Computed values

Compound	System	Method	Remark	Silicon 2p3/2 ionisation energy referred to the adsorbate-free surface's vacuum level after calibration against a single measured line [eV]	XPS chemical shift of Si 2p3/2 from the substrate component [eV]
bare Si(100), with buckled dimers (p(2×2))	surface Si atom (bonded to 3 Si, and to C of the adsorbate; 0.4 Å below the adsorbate-free surface's top heavy atom) beside intact adsorbed COS, coverage 0.85 per nm²	PBEsol ΔSCF on r2SCAN+rVV10 geometries	its lab check passed, but had no case like this; partly dissociated, with a bond stretched by over 18%	104.56	0.22
amorphous SiO2 with 4.1 OH per nm²	Si atom (in a molecule with no bond to the surface; bonded to N and 3 C) of intact adsorbed trimethyl(pyrrolidino)silane, coverage 0.69 per nm²	HSE06 ΔSCF on r2SCAN+rVV10 geometries	its lab check passed, but had no case like this; one small patch, and a learned potential made the glass; the surface is metastable, as it has a lower form; at best metastable, as a reacted form is lower	106.40	-2.51